At the PBEsol level, C15 Al2Ca (space group Fd-3m) (remark: not checked against measurements) shows a resistivity–mean free path product, constant-λ approximation of 11.4 ×10⁻¹⁶ Ω m².

At the PBEsol level, Ca4Rh3H12 (space group Im-3m) (r2SCAN structure) shows a resistivity–mean free path product, constant-λ approximation of 17.9 ×10⁻¹⁶ Ω m².

At the HSE06 level, Lu6Ni2Ga (space group Immm) (r2SCAN structure, axes a < b < c) shows a product of bulk resistivity and electron mean free path for current along a, with constant mean free path of 23.8 ×10⁻¹⁶ Ω m², a ρλ along the b axis at constant λ of 40.7 ×10⁻¹⁶ Ω m², a ρ₀λ product along c (constant mean free path approximation) of 53.9 ×10⁻¹⁶ Ω m² and a ρ×λ figure of merit (constant mean free path, from the isotropic average of the conductivity tensor) of 35.2 ×10⁻¹⁶ Ω m².

At the HSE06 level, NiZnSb (space group F-43m) (remark: not checked against measurements) shows a resistivity–mean free path product, constant-λ approximation of 9.88 ×10⁻¹⁶ Ω m².

According to r2SCAN + SOC, epsilon1-Cu3Ge (space group Pmmn) (with the a axis shorter than b) (remark: not checked against measurements) has a product of bulk resistivity and electron mean free path for current along a, with constant mean free path of 8.61 ×10⁻¹⁶ Ω m², a ρλ along the b axis at constant λ of 9.28 ×10⁻¹⁶ Ω m², a ρ₀λ product along c (constant mean free path approximation) of 11.1 ×10⁻¹⁶ Ω m² and a direction-averaged ρ₀λ product (constant mean free path approximation) of 9.56 ×10⁻¹⁶ Ω m².

According to r²SCAN, Rh2Ge (space group Pnma, #62) (r2SCAN structure, axes b < a < c) has a product of bulk resistivity and electron mean free path for current along a, with constant mean free path of 15.6 ×10⁻¹⁶ Ω m², a ρλ along the b axis at constant λ of 15.8 ×10⁻¹⁶ Ω m², a ρ₀λ product along c (constant mean free path approximation) of 12.7 ×10⁻¹⁶ Ω m² and a ρ×λ figure of merit (constant mean free path, from the isotropic average of the conductivity tensor) of 14.5 ×10⁻¹⁶ Ω m².

According to LAK, RhMgLa (space group Pnma, #62) (r2SCAN structure, axes b < a < c) has a product of bulk resistivity and electron mean free path for current along a, with constant mean free path of 29.3 ×10⁻¹⁶ Ω m², a ρλ along the b axis at constant λ of 18.4 ×10⁻¹⁶ Ω m², a ρ₀λ product along c (constant mean free path approximation) of 42.8 ×10⁻¹⁶ Ω m² and a ρ×λ figure of merit (constant mean free path, from the isotropic average of the conductivity tensor) of 26.9 ×10⁻¹⁶ Ω m².

At the LAK level, AlB2-type YSi2 (r2SCAN structure) (remark: the lattice has imaginary phonons at 295 K in one or more functionals) shows a product of bulk resistivity and electron mean free path for current along a, with constant mean free path of 6.80 ×10⁻¹⁶ Ω m², a ρ₀λ product along c (constant mean free path approximation) of 13.0 ×10⁻¹⁶ Ω m² and a ρ×λ figure of merit (constant mean free path, from the isotropic average of the conductivity tensor) of 8.09 ×10⁻¹⁶ Ω m².

According to r2SCAN + SOC, L21 AlNbRu2 (remark: not checked against measurements; it has a gap in HSE06, so may be no metal) has a resistivity–mean free path product, constant-λ approximation of 224 ×10⁻¹⁶ Ω m².

At the HSE06 level, Bi3Sr4 (space group I-43d, #220) (r2SCAN structure) (remark: without dispersion, so weakly bound layers or chains may lie too far apart) shows a resistivity–mean free path product, constant-λ approximation of 40.4 ×10⁻¹⁶ Ω m².

According to r²SCAN, LiPdAl2 (space group Fm-3m) (r2SCAN structure) has a resistivity–mean free path product, constant-λ approximation of 10.8 ×10⁻¹⁶ Ω m².

According to r2SCAN + SOC, OsYB4 (space group Pbam, #55) (r2SCAN structure, axes c < a < b) has a product of bulk resistivity and electron mean free path for current along a, with constant mean free path of 27.2 ×10⁻¹⁶ Ω m², a ρλ along the b axis at constant λ of 31.7 ×10⁻¹⁶ Ω m², a ρ₀λ product along c (constant mean free path approximation) of 37.9 ×10⁻¹⁶ Ω m² and a ρ×λ figure of merit (constant mean free path, from the isotropic average of the conductivity tensor) of 31.7 ×10⁻¹⁶ Ω m².

At the HSE06 level, PdCa3 (space group Pnma, #62) (r2SCAN structure, axes c < a < b) shows a product of bulk resistivity and electron mean free path for current along a, with constant mean free path of 24.1 ×10⁻¹⁶ Ω m², a ρλ along the b axis at constant λ of 29.5 ×10⁻¹⁶ Ω m², a ρ₀λ product along c (constant mean free path approximation) of 22.6 ×10⁻¹⁶ Ω m² and a ρ×λ figure of merit (constant mean free path, from the isotropic average of the conductivity tensor) of 25.1 ×10⁻¹⁶ Ω m².

At the PBEsol level, Zr3O (space group P6322, #182) (r2SCAN structure) shows a product of bulk resistivity and electron mean free path for current along a, with constant mean free path of 32.4 ×10⁻¹⁶ Ω m², a ρ₀λ product along c (constant mean free path approximation) of 10.4 ×10⁻¹⁶ Ω m² and a ρ×λ figure of merit (constant mean free path, from the isotropic average of the conductivity tensor) of 19.0 ×10⁻¹⁶ Ω m².

According to r²SCAN, InAu2Y2 (space group P4/mbm, #127) (r2SCAN structure) has a product of bulk resistivity and electron mean free path for current along a, with constant mean free path of 24.4 ×10⁻¹⁶ Ω m², a ρ₀λ product along c (constant mean free path approximation) of 9.23 ×10⁻¹⁶ Ω m² and a ρ×λ figure of merit (constant mean free path, from the isotropic average of the conductivity tensor) of 15.8 ×10⁻¹⁶ Ω m².

At the TASK level, β-MoB (space group Cmcm) (remark: not checked against measurements) shows a product of bulk resistivity and electron mean free path for current along a, with constant mean free path of 9.25 ×10⁻¹⁶ Ω m², a ρλ along the b axis at constant λ of 7.96 ×10⁻¹⁶ Ω m², a ρ₀λ product along c (constant mean free path approximation) of 5.66 ×10⁻¹⁶ Ω m² and a direction-averaged ρ₀λ product (constant mean free path approximation) of 7.31 ×10⁻¹⁶ Ω m².

According to PBEsol, LaNi9Si2 (space group I41/amd) (r2SCAN structure) has a product of bulk resistivity and electron mean free path for current along a, with constant mean free path of 27.5 ×10⁻¹⁶ Ω m², a ρ₀λ product along c (constant mean free path approximation) of 11.8 ×10⁻¹⁶ Ω m² and a ρ×λ figure of merit (constant mean free path, from the isotropic average of the conductivity tensor) of 19.1 ×10⁻¹⁶ Ω m².

According to PBEsol, beta′-ZnAg (r2SCAN structure) has a resistivity–mean free path product, constant-λ approximation of 8.12 ×10⁻¹⁶ Ω m².

According to r2SCAN + SOC, Tl2Pd (space group I4/mcm, #140) (r2SCAN structure) has a product of bulk resistivity and electron mean free path for current along a, with constant mean free path of 15.2 ×10⁻¹⁶ Ω m², a ρ₀λ product along c (constant mean free path approximation) of 18.7 ×10⁻¹⁶ Ω m² and a ρ×λ figure of merit (constant mean free path, from the isotropic average of the conductivity tensor) of 16.2 ×10⁻¹⁶ Ω m².

At the PBEsol level, SnNi2Hf2 (space group P42/mnm, #136) (r2SCAN structure) shows a product of bulk resistivity and electron mean free path for current along a, with constant mean free path of 32.9 ×10⁻¹⁶ Ω m², a ρ₀λ product along c (constant mean free path approximation) of 18.2 ×10⁻¹⁶ Ω m² and a ρ×λ figure of merit (constant mean free path, from the isotropic average of the conductivity tensor) of 25.9 ×10⁻¹⁶ Ω m².

According to PBEsol, Pd5Al3 (space group Pbam) (r2SCAN structure, axes c < a < b) has a product of bulk resistivity and electron mean free path for current along a, with constant mean free path of 20.3 ×10⁻¹⁶ Ω m², a ρλ along the b axis at constant λ of 17.9 ×10⁻¹⁶ Ω m², a ρ₀λ product along c (constant mean free path approximation) of 15.2 ×10⁻¹⁶ Ω m² and a ρ×λ figure of merit (constant mean free path, from the isotropic average of the conductivity tensor) of 17.6 ×10⁻¹⁶ Ω m².

According to r2SCAN + SOC, Lu4C7 (space group P21/c) (r2SCAN structure, axes a < c < b) (remark: its Fermi surface is small, so slight doping could change this greatly; it has a gap, or nearly one, in some functional, so may be no metal) has a ρ×λ figure of merit (constant mean free path, from the isotropic average of the conductivity tensor) of 299 ×10⁻¹⁶ Ω m².

At the r²SCAN level, CrB-type NbB (remark: not checked against measurements) shows a product of bulk resistivity and electron mean free path for current along a, with constant mean free path of 19.0 ×10⁻¹⁶ Ω m², a ρλ along the b axis at constant λ of 12.9 ×10⁻¹⁶ Ω m², a ρ₀λ product along c (constant mean free path approximation) of 12.6 ×10⁻¹⁶ Ω m² and a direction-averaged ρ₀λ product (constant mean free path approximation) of 14.3 ×10⁻¹⁶ Ω m².

At the PBEsol level, Ir4Ca3Ge4 (space group I-43m, #217) (r2SCAN structure) shows a resistivity–mean free path product, constant-λ approximation of 29.9 ×10⁻¹⁶ Ω m².

At the LAK level, Zr2Ga3 (space group Fdd2) (r2SCAN structure, axes c < a < b) shows a product of bulk resistivity and electron mean free path for current along a, with constant mean free path of 22.5 ×10⁻¹⁶ Ω m², a ρλ along the b axis at constant λ of 26.3 ×10⁻¹⁶ Ω m², a ρ₀λ product along c (constant mean free path approximation) of 13.8 ×10⁻¹⁶ Ω m² and a ρ×λ figure of merit (constant mean free path, from the isotropic average of the conductivity tensor) of 19.3 ×10⁻¹⁶ Ω m².

At the HSE06 level, Au2SrSi2 (space group I4/mmm, #139) (r2SCAN structure) shows a product of bulk resistivity and electron mean free path for current along a, with constant mean free path of 16.3 ×10⁻¹⁶ Ω m², a ρ₀λ product along c (constant mean free path approximation) of 12.4 ×10⁻¹⁶ Ω m² and a ρ×λ figure of merit (constant mean free path, from the isotropic average of the conductivity tensor) of 14.8 ×10⁻¹⁶ Ω m².

According to LAK, 9R Li (space group R-3m) (r2SCAN structure) has a product of bulk resistivity and electron mean free path for current along a, with constant mean free path of 9.98 ×10⁻¹⁶ Ω m², a ρ₀λ product along c (constant mean free path approximation) of 9.73 ×10⁻¹⁶ Ω m² and a ρ×λ figure of merit (constant mean free path, from the isotropic average of the conductivity tensor) of 9.89 ×10⁻¹⁶ Ω m².

According to LAK, marcasite-type NiSb2 (r2SCAN structure, axes c < a < b) has a product of bulk resistivity and electron mean free path for current along a, with constant mean free path of 16.3 ×10⁻¹⁶ Ω m², a ρλ along the b axis at constant λ of 17.5 ×10⁻¹⁶ Ω m², a ρ₀λ product along c (constant mean free path approximation) of 14.2 ×10⁻¹⁶ Ω m² and a ρ×λ figure of merit (constant mean free path, from the isotropic average of the conductivity tensor) of 15.9 ×10⁻¹⁶ Ω m².

According to TASK, C49 HfSi2 (remark: not checked against measurements) has a product of bulk resistivity and electron mean free path for current along a, with constant mean free path of 21.2 ×10⁻¹⁶ Ω m², a ρλ along the b axis at constant λ of 43.8 ×10⁻¹⁶ Ω m², a ρ₀λ product along c (constant mean free path approximation) of 16.8 ×10⁻¹⁶ Ω m² and a direction-averaged ρ₀λ product (constant mean free path approximation) of 23.1 ×10⁻¹⁶ Ω m².

According to r2SCAN + SOC, Mo2NiB2 (space group Immm) (r2SCAN structure, axes a < b < c) has a product of bulk resistivity and electron mean free path for current along a, with constant mean free path of 19.0 ×10⁻¹⁶ Ω m², a ρλ along the b axis at constant λ of 16.2 ×10⁻¹⁶ Ω m², a ρ₀λ product along c (constant mean free path approximation) of 19.0 ×10⁻¹⁶ Ω m² and a ρ×λ figure of merit (constant mean free path, from the isotropic average of the conductivity tensor) of 18.0 ×10⁻¹⁶ Ω m².

According to r2SCAN + SOC, PdBe12 (space group I4/mmm) (r2SCAN structure) has a product of bulk resistivity and electron mean free path for current along a, with constant mean free path of 24.9 ×10⁻¹⁶ Ω m², a ρ₀λ product along c (constant mean free path approximation) of 15.8 ×10⁻¹⁶ Ω m² and a ρ×λ figure of merit (constant mean free path, from the isotropic average of the conductivity tensor) of 20.9 ×10⁻¹⁶ Ω m².

According to LAK, Cd2PtBa (space group Cmcm, #63) (r2SCAN structure, axes a < c < b) has a product of bulk resistivity and electron mean free path for current along a, with constant mean free path of 14.8 ×10⁻¹⁶ Ω m², a ρλ along the b axis at constant λ of 29.9 ×10⁻¹⁶ Ω m², a ρ₀λ product along c (constant mean free path approximation) of 19.3 ×10⁻¹⁶ Ω m² and a ρ×λ figure of merit (constant mean free path, from the isotropic average of the conductivity tensor) of 19.7 ×10⁻¹⁶ Ω m².